Compound; Space group; Method; E_f [eV per atom]
BaAuP; P63/mmc; r2SCAN; -1.04